Calculated properties

crystal & space group & case & theory & remark & result \\
\hline
trigonal Ga$_{2}$BP$_{3}$ & P3m1 & neutral gallium vacancy defect (site 4 of 4), 48-atom cell & DD-r2SCANH & doubtful: the moment doesn't fit the electron count, so bands are partly filled on this k-mesh & computed electronic gap between occupied and empty levels 0.000 eV; total magnetic moment per cell 1.999 μ_B; max. atomic spin moment m$_{s}$ 0.367 μ_B \\
V2Pt2S3Se5 & P1 & - & r2SCAN+rVV10 & - & computed electronic gap between occupied and empty levels 0.184 eV \\